rhombohedral Hg4SSeTe2 (R3m, #160); Stillinger-Weber (force field); volume 29.9 Å³/atom